Calculated properties

tetragonal Rb<sub>3</sub>Ge<sub>2</sub>Cl<sub>7</sub> (I4/mmm, no. 139) by r2SCAN+rVV10 shifted to the HSE06 gap -> calculated onset energy in excess of the band gap E<sub>g</sub> 0.00 eV, direct optical absorption onset E<sub>onset</sub> at 10 μm⁻¹ 2.53 eV, direct absorption coefficient at 589 nm 6.8 per μm, theoretical maximum power conversion efficiency of a 0.5 μm thick solar cell from direct absorption 28.6 %